Relaxed structures from a DFT study of P on B's site at the B core of the 90° Shockley partial in BAs (F-43m)

They can include metastable forms and reference structures, such as a clean host or a free molecule. Learned potentials proposed many of the starting structures, and made any amorphous part.

The defect in the dipole's cell (As288B287P, charge -1, net moment 1 μB), relaxed in r2SCAN:
576
Lattice="16.5858 -16.6472 0.0114 18.557 16.6472 -0.0169 0 0 13.5337" pbc="T T T"
As 17.331 -14.205 0.023
B 19.243 -13.496 0.025
As 13.285 -11.448 0.018
As 19.154 -11.424 0.018
B 15.237 -10.74 0.02
B 21.07 -10.704 0.019
As 9.281 -8.688 0.015
As 15.203 -8.658 0.018
As 21.042 -8.649 0.013
B 11.254 -7.969 0.005
B 17.161 -7.967 0.018
As 17.181 -5.89 0.019
As 22.985 -5.917 0.008
B 24.926 -5.267 0.021
B 7.26 -5.183 0.012
B 13.264 -5.178 0.016
B 19.143 -5.202 0.017
As 24.958 -3.223 0.021
As 30.634 -3.208 0
As 7.199 -3.095 0.013
As 13.348 -3.091 0.022
As 19.228 -3.128 0.02
B 3.212 -2.437 0.022
B 15.361 -2.416 0.021
B 21.196 -2.445 0.011
As 32.339 -0.374 -0.003
As 15.583 -0.341 0.04
B 17.564 0.349 0.021
B 0.997 0.355 0.03
As 17.798 2.422 0.021
As 29.993 2.363 0.016
As 6.509 2.491 0.017
As 12.082 2.564 0.048
B 25.82 2.995 0.011
B 19.787 3.114 0.017
B 31.934 3.121 0.011
B 14.015 3.183 0.025
As 25.846 5.116 0.003
As 14.086 5.234 0.018
As 19.892 5.189 0.013
B 27.839 5.834 0.001
B 16.027 5.908 0.013
B 21.875 5.869 0.012
B 10.26 5.959 -0.003
As 10.256 7.989 -0.001
As 16.055 7.968 0.01
As 21.906 7.955 0.008
B 12.197 8.644 0.011
B 23.876 8.646 0.008
B 17.996 8.661 0.006
As 12.184 10.681 0.018
As 17.974 10.732 0.003
As 23.859 10.742 0.002
B 14.103 11.386 -0.004
B 19.913 11.429 0.002
As 19.833 13.505 0.001
B 15.937 14.183 -0.005
B 26.89 -2.595 0.062
As 2.994 -0.342 0.061
B 6.77 0.399 0.109
As 27.096 -0.59 0.236
B 11.612 0.581 0.328
B 9.972 0.577 1.071
As 10.312 -3.013 1.608
As 29.435 -0.525 1.613
As 9.341 2.551 1.559
As 14.408 -14.218 1.711
B 16.334 -13.502 1.713
As 16.237 -11.43 1.71
As 22.045 -11.393 1.699
B 12.255 -10.788 1.708
B 18.172 -10.731 1.709
As 12.236 -8.677 1.703
As 18.138 -8.659 1.707
As 23.934 -8.642 1.687
B 8.291 -7.974 1.709
B 14.211 -7.971 1.711
B 20.079 -7.962 1.706
B 25.876 -7.996 1.702
As 25.873 -5.968 1.707
As 8.293 -5.85 1.7
As 14.231 -5.877 1.714
As 20.098 -5.897 1.707
B 27.805 -5.317 1.732
B 16.213 -5.196 1.713
B 22.046 -5.216 1.702
B 10.282 -5.131 1.657
As 4.242 -3.109 1.716
As 16.298 -3.116 1.72
As 22.117 -3.148 1.705
B 29.694 -2.554 1.696
B 24.069 -2.489 1.71
B 6.201 -2.372 1.732
B 12.393 -2.354 1.695
B 18.287 -2.428 1.713
As 18.477 -0.353 1.716
As 24.222 -0.404 1.693
B 20.469 0.335 1.699
B 33.236 0.343 1.689
B 14.703 0.366 1.741
As 26.74 2.297 1.74
As 14.91 2.442 1.717
As 20.742 2.405 1.705
As 3.645 2.455 1.707
B 28.872 2.967 1.7
B 16.87 3.127 1.714
B 22.78 3.069 1.702
B 5.523 3.197 1.694
B 11.191 3.317 1.704
As 28.828 5.106 1.694
As 16.97 5.199 1.706
As 22.858 5.158 1.701
As 11.213 5.32 1.705
B 24.861 5.822 1.709
B 13.15 5.943 1.705
B 18.931 5.89 1.703
B 7.366 5.976 1.656
As 24.878 7.943 1.699
As 13.163 7.978 1.705
As 18.966 7.966 1.699
B 15.093 8.663 1.7
B 20.926 8.659 1.697
As 15.07 10.718 1.696
As 20.908 10.742 1.695
B 16.992 11.422 1.693
B 22.863 11.45 1.694
As 16.914 13.489 1.688
B 18.827 14.199 1.689
As 18.619 16.291 1.692
As 27.802 -3.293 1.754
As 12.74 -0.282 1.789
B 26.198 0.272 1.823
B 3.971 0.377 1.764
As 6.041 -0.27 1.883
As 9.866 -0.239 3.072
B 9.409 -2.3 3.305
B 30.301 0.298 3.335
B 8.354 3.288 3.269
As 8.336 5.308 3.325
As 17.331 -14.205 3.403
B 19.241 -13.49 3.405
As 13.283 -11.453 3.398
As 19.152 -11.424 3.4
B 15.235 -10.743 3.399
B 21.072 -10.718 3.395
As 9.28 -8.694 3.398
As 15.204 -8.662 3.4
As 21.04 -8.661 3.395
B 11.249 -7.959 3.39
B 17.161 -7.969 3.399
B 22.971 -7.974 3.384
As 17.183 -5.893 3.401
As 22.976 -5.932 3.393
As 11.258 -5.84 3.377
B 24.915 -5.3 3.393
B 13.252 -5.162 3.407
B 19.144 -5.203 3.4
B 7.309 -5.12 3.398
As 24.937 -3.274 3.397
As 30.632 -3.199 3.4
As 13.312 -3.066 3.42
As 19.23 -3.13 3.401
As 7.299 -2.983 3.393
B 26.849 -2.601 3.449
B 3.192 -2.437 3.396
B 15.342 -2.409 3.417
B 21.193 -2.444 3.398
As 21.37 -0.37 3.395
As 32.298 -0.377 3.362
As 2.963 -0.343 3.402
B 23.333 0.285 3.394
B 0.989 0.355 3.388
B 17.557 0.35 3.426
As 23.719 2.349 3.419
As 17.801 2.423 3.405
As 29.977 2.369 3.377
As 12.037 2.485 3.39
As 6.477 2.56 3.397
B 13.985 3.145 3.404
B 19.791 3.114 3.397
B 31.927 3.116 3.379
As 25.845 5.112 3.421
As 14.069 5.211 3.396
As 19.896 5.192 3.393
B 27.84 5.828 3.393
B 16.017 5.893 3.396
B 21.881 5.874 3.39
B 10.255 5.977 3.387
As 10.254 8 3.392
As 16.048 7.958 3.391
As 21.914 7.965 3.387
B 12.197 8.645 3.399
B 17.99 8.655 3.39
B 23.891 8.664 3.387
As 12.187 10.677 3.407
As 17.969 10.726 3.385
As 23.886 10.776 3.382
B 14.101 11.392 3.393
B 19.905 11.425 3.383
As 19.822 13.5 3.378
B 15.934 14.184 3.377
As 15.554 -0.335 3.457
B 11.806 0.397 3.469
B 25.816 2.992 3.451
As 26.634 -0.593 3.627
B 6.939 0.566 3.684
B 8.575 0.56 4.424
As 9.196 2.524 4.943
As 24.284 -0.531 5.013
B 7.372 5.959 5.039
As 14.393 -14.223 5.091
B 16.323 -13.506 5.093
As 16.231 -11.433 5.093
As 22.039 -11.387 5.093
B 12.279 -10.755 5.09
B 18.167 -10.734 5.091
As 12.251 -8.659 5.083
As 18.133 -8.664 5.092
As 23.938 -8.647 5.072
B 8.289 -7.979 5.089
B 14.22 -7.963 5.09
B 20.074 -7.971 5.088
B 25.875 -7.981 5.09
As 25.872 -5.95 5.095
As 8.29 -5.857 5.085
As 14.238 -5.876 5.091
As 20.09 -5.909 5.091
B 27.809 -5.301 5.108
B 16.219 -5.196 5.093
B 22.032 -5.233 5.085
B 10.273 -5.131 5.074
As 27.796 -3.27 5.123
As 22.097 -3.179 5.088
As 4.215 -3.13 5.078
As 16.308 -3.119 5.097
As 10.292 -3.01 5.056
B 24.034 -2.549 5.082
B 29.662 -2.501 5.084
B 6.152 -2.377 5.071
B 18.295 -2.428 5.093
B 12.34 -2.349 5.135
As 18.496 -0.353 5.102
As 29.497 -0.407 5.061
As 5.791 -0.291 5.127
B 20.47 0.34 5.088
B 33.224 0.341 5.059
B 3.836 0.37 5.105
As 26.983 2.328 5.127
As 14.891 2.44 5.104
As 20.733 2.411 5.091
As 3.634 2.46 5.084
B 16.863 3.122 5.094
B 22.752 3.088 5.088
B 28.954 3.073 5.089
B 5.519 3.216 5.088
B 11.134 3.182 5.074
As 11.18 5.241 5.072
As 16.966 5.196 5.088
As 22.849 5.171 5.085
As 28.878 5.161 5.081
B 24.848 5.845 5.091
B 13.125 5.904 5.086
B 18.93 5.885 5.085
As 13.149 7.953 5.086
As 18.964 7.961 5.081
As 24.872 7.952 5.081
B 15.085 8.643 5.082
B 20.922 8.651 5.079
As 15.068 10.699 5.077
As 20.901 10.732 5.073
B 16.988 11.417 5.075
B 22.852 11.435 5.071
As 16.912 13.489 5.069
B 18.824 14.197 5.067
As 18.612 16.289 5.055
B 27.53 0.288 5.208
B 14.584 0.372 5.163
As 12.507 -0.26 5.265
As 8.663 -0.271 6.437
B 9.127 -2.332 6.679
B 23.408 0.291 6.73
B 8.348 3.257 6.673
As 8.325 5.285 6.724
As 17.322 -14.207 6.785
B 19.235 -13.493 6.782
As 13.285 -11.449 6.785
As 19.15 -11.423 6.782
B 15.237 -10.741 6.787
B 21.068 -10.707 6.779
As 9.281 -8.688 6.784
As 15.203 -8.658 6.785
As 21.041 -8.652 6.781
B 11.254 -7.967 6.773
B 17.161 -7.967 6.785
B 22.976 -7.966 6.767
As 11.27 -5.857 6.759
As 17.181 -5.891 6.787
As 22.985 -5.919 6.776
B 24.927 -5.267 6.788
B 7.253 -5.185 6.771
B 13.264 -5.177 6.783
B 19.143 -5.203 6.784
As 24.958 -3.223 6.789
As 30.633 -3.21 6.766
As 7.182 -3.098 6.755
As 13.346 -3.091 6.787
As 19.228 -3.128 6.787
B 26.891 -2.595 6.83
B 3.19 -2.442 6.777
B 15.36 -2.416 6.787
B 21.196 -2.445 6.778
As 2.924 -0.353 6.784
As 21.402 -0.371 6.762
As 32.339 -0.375 6.761
As 15.586 -0.341 6.801
B 17.566 0.348 6.786
B 30.389 0.29 6.756
B 0.954 0.351 6.777
B 6.713 0.392 6.791
As 17.799 2.421 6.786
As 23.735 2.355 6.755
As 29.993 2.362 6.783
As 6.492 2.483 6.761
As 12.07 2.556 6.804
B 25.821 2.995 6.778
B 19.787 3.113 6.783
B 31.933 3.121 6.777
B 14.006 3.18 6.787
As 25.846 5.116 6.771
As 14.081 5.23 6.782
As 19.891 5.188 6.779
B 27.839 5.833 6.77
B 16.023 5.904 6.779
B 21.875 5.868 6.778
B 10.253 5.951 6.76
As 10.253 7.983 6.764
As 16.052 7.965 6.775
As 21.904 7.953 6.773
B 12.194 8.64 6.777
B 23.874 8.643 6.773
B 17.992 8.657 6.772
As 12.182 10.678 6.784
As 17.969 10.727 6.768
As 23.854 10.738 6.765
B 14.102 11.384 6.762
B 19.905 11.423 6.765
As 19.819 13.498 6.76
B 15.936 14.182 6.761
As 27.097 -0.59 7.004
B 11.604 0.574 7.085
B 9.948 0.573 7.789
As 9.34 2.548 8.305
B 10.278 -5.123 8.425
As 10.303 -3.001 8.369
As 29.439 -0.525 8.379
As 5.803 -0.355 8.402
B 5.511 3.179 8.435
B 7.368 5.965 8.419
As 14.407 -14.22 8.479
B 16.332 -13.504 8.479
As 16.236 -11.431 8.477
As 22.042 -11.397 8.464
B 12.255 -10.788 8.476
B 18.172 -10.732 8.475
As 12.236 -8.676 8.47
As 18.138 -8.66 8.475
As 23.934 -8.648 8.453
B 8.289 -7.969 8.476
B 14.211 -7.971 8.478
B 20.079 -7.963 8.473
B 25.876 -7.999 8.467
As 25.873 -5.97 8.473
As 14.23 -5.877 8.481
As 20.098 -5.897 8.475
As 8.288 -5.841 8.463
B 27.805 -5.318 8.499
B 16.213 -5.196 8.48
B 22.046 -5.217 8.469
As 27.803 -3.293 8.522
As 4.209 -3.136 8.471
As 16.298 -3.115 8.486
As 22.116 -3.149 8.472
B 29.696 -2.554 8.463
B 24.068 -2.489 8.477
B 6.149 -2.402 8.452
B 12.393 -2.35 8.46
B 18.286 -2.428 8.48
As 18.477 -0.353 8.482
As 24.221 -0.404 8.46
As 12.751 -0.28 8.541
B 20.468 0.335 8.465
B 33.233 0.342 8.459
B 3.847 0.365 8.471
B 14.71 0.368 8.501
As 26.74 2.297 8.507
As 3.625 2.448 8.462
As 14.91 2.443 8.479
As 20.742 2.405 8.471
B 28.873 2.966 8.468
B 16.869 3.127 8.478
B 22.78 3.07 8.469
B 11.191 3.313 8.466
As 28.828 5.106 8.462
As 16.968 5.198 8.471
As 22.858 5.159 8.468
As 11.213 5.317 8.467
B 24.861 5.822 8.475
B 13.15 5.941 8.47
B 18.929 5.888 8.469
As 24.877 7.944 8.465
As 13.162 7.977 8.471
As 18.963 7.962 8.465
B 15.092 8.662 8.466
B 20.92 8.652 8.463
As 15.069 10.717 8.463
As 20.897 10.731 8.459
B 16.991 11.42 8.46
B 22.848 11.433 8.457
As 16.913 13.488 8.455
B 18.824 14.196 8.454
As 18.611 16.288 8.458
B 26.198 0.272 8.591
As 9.922 -0.237 9.845
B 8.397 3.292 10.04
As 11.257 -5.836 10.142
As 7.284 -2.951 10.145
B 9.414 -2.289 10.079
As 32.303 -0.376 10.135
B 30.304 0.297 10.106
As 29.977 2.368 10.145
B 31.928 3.114 10.147
As 8.348 5.319 10.095
As 23.881 10.777 10.146
As 19.819 13.496 10.146
B 15.938 14.185 10.147
As 17.329 -14.208 10.172
B 19.239 -13.494 10.168
As 13.283 -11.454 10.166
As 19.152 -11.426 10.166
B 15.236 -10.745 10.167
B 21.072 -10.722 10.163
As 9.279 -8.69 10.164
As 15.204 -8.663 10.167
As 21.041 -8.662 10.162
B 11.248 -7.957 10.157
B 17.161 -7.97 10.167
B 22.972 -7.977 10.15
As 17.183 -5.893 10.168
As 22.976 -5.934 10.159
B 24.915 -5.301 10.159
B 13.252 -5.161 10.173
B 19.143 -5.202 10.166
B 7.301 -5.104 10.159
As 24.937 -3.275 10.164
As 30.635 -3.198 10.168
As 13.313 -3.064 10.185
As 19.229 -3.13 10.168
B 26.848 -2.601 10.216
B 3.19 -2.447 10.163
B 15.342 -2.407 10.182
B 21.193 -2.444 10.164
As 2.953 -0.354 10.168
As 21.368 -0.369 10.162
As 15.555 -0.333 10.222
B 23.331 0.286 10.16
B 0.985 0.351 10.162
B 11.85 0.404 10.227
B 17.557 0.351 10.193
As 23.719 2.349 10.186
As 17.8 2.424 10.171
As 12.048 2.493 10.154
As 6.489 2.654 10.162
B 25.816 2.992 10.218
B 13.993 3.15 10.169
B 19.79 3.114 10.163
As 25.844 5.113 10.188
As 14.074 5.215 10.162
As 19.895 5.192 10.16
B 27.839 5.83 10.159
B 16.02 5.895 10.162
B 21.881 5.874 10.157
B 10.268 5.982 10.153
As 10.258 8.004 10.158
As 16.049 7.959 10.157
As 21.913 7.965 10.153
B 12.201 8.647 10.165
B 17.99 8.654 10.157
B 23.89 8.665 10.153
As 12.189 10.679 10.173
As 17.967 10.725 10.152
B 14.103 11.393 10.161
B 19.904 11.421 10.15
As 26.627 -0.593 10.397
P 7.127 0.467 10.439
B 8.842 0.613 11.386
As 9.255 2.587 11.745
As 12.251 -8.66 11.849
As 23.94 -8.645 11.84
As 8.288 -5.846 11.849
B 10.274 -5.13 11.841
As 10.299 -3.01 11.822
B 24.034 -2.551 11.848
As 24.282 -0.532 11.779
As 29.495 -0.407 11.829
B 33.235 0.341 11.836
B 11.18 3.216 11.849
As 28.878 5.162 11.847
As 11.2 5.263 11.843
B 7.378 5.961 11.81
As 18.964 7.961 11.848
As 24.872 7.955 11.848
B 15.091 8.649 11.849
B 20.922 8.65 11.847
As 15.072 10.703 11.846
As 20.9 10.73 11.842
B 16.992 11.42 11.844
B 22.852 11.427 11.84
As 16.918 13.491 11.84
B 18.833 14.198 11.841
As 18.632 16.291 11.839
As 14.395 -14.223 11.861
B 16.326 -13.508 11.863
As 16.232 -11.435 11.861
As 22.043 -11.38 11.865
B 12.279 -10.755 11.857
B 18.169 -10.737 11.86
As 18.134 -8.665 11.859
B 8.287 -7.972 11.854
B 14.22 -7.962 11.857
B 20.074 -7.971 11.855
B 25.877 -7.98 11.858
As 14.238 -5.875 11.857
As 20.09 -5.908 11.857
As 25.872 -5.949 11.862
B 27.81 -5.3 11.875
B 16.219 -5.195 11.86
B 22.032 -5.234 11.852
As 27.796 -3.269 11.89
As 22.096 -3.18 11.854
As 4.21 -3.144 11.85
As 16.308 -3.118 11.864
B 29.662 -2.5 11.851
B 6.152 -2.414 11.861
B 18.294 -2.427 11.86
B 12.346 -2.347 11.901
As 18.493 -0.352 11.87
B 20.468 0.341 11.855
B 3.843 0.379 11.867
B 14.589 0.373 11.932
As 26.983 2.328 11.894
As 14.894 2.442 11.872
As 20.732 2.412 11.858
As 3.637 2.462 11.852
B 16.865 3.123 11.862
B 22.751 3.089 11.855
B 28.953 3.073 11.856
B 5.522 3.213 11.878
As 16.967 5.197 11.856
As 22.849 5.172 11.852
B 24.848 5.846 11.858
B 13.14 5.917 11.854
B 18.931 5.886 11.852
As 13.156 7.962 11.854
As 12.517 -0.257 12.035
B 27.528 0.288 11.976
As 5.766 -0.356 12.051
As 8.718 -0.27 13.275
B 22.976 -7.963 13.534
As 11.272 -5.861 13.525
B 9.15 -2.341 13.452
As 21.402 -0.371 13.529
B 23.408 0.291 13.498
B 30.388 0.29 13.524
As 23.735 2.355 13.522
B 8.363 3.271 13.46
As 8.331 5.298 13.501
